| crystal | symmetry | system | functional | remark | result |
|---|---|---|---|---|---|
| WMoSSe3 | P3m1, no. 156 | -0.8% [11-20] uniaxial strain | PBE+D3(BJ) | - | ΔE vs. the undeformed cell 0.814 meV atom⁻¹; uniaxial stress (tension positive) -1.612 GPa |
| rutile titanium dioxide | - | under biaxial strain of -1% in the (001) plane | LDA | - | ΔE vs. the undeformed cell 2.560 meV atom⁻¹; avg. in-plane stress (+ = tension) -4.176 GPa |
| NiCoAl | F-43m, no. 216 | under biaxial strain of -1.5% in the (001) plane | PBE | - | calculated density 5.850 g/cc; mean NN distance 2.372 Å; shortest bond length from Ni to its first coordination sphere 2.372 Å; distance from Ni to its farthest first-shell neighbor 2.372 Å; out-of-plane strain ε⊥ for the (001) orientation 2.178 % |
| Al2NP | R3m, no. 160 | +3.38% shear, axes [0001] and [1-100] | PBE+D3(BJ) | without LO-TO splitting | highest phonon wavenumber at q = 0 (without LO–TO splitting) 647 cm^-1 |
| GeSi5N8 | Pm, no. 6 | under biaxial strain of -4.5% in the (001) plane | GFN1-xTB (tight binding) | - | V/N 11.0 Å^3/atom |
| Hf3TiO8 | I-42m, no. 121 | 16 GPa | HSE06 | - | theoretical smallest direct gap 5.278 eV |
| Zr2FeB2 | P4/mbm, no. 127 | - | PBE | - | density of states within about 0.2 eV of the Fermi energy 0.363 states/eV per atom; degree of spin polarisation around EF 1.25 %; largest on-site spin moment 0.489 μ_B |
| B2 AgGd | - | - | PBEsol | - | Fermi velocity averaged over the Fermi surface 3.752 10⁵ m/s; largest on-site spin moment 6.939 μ_B |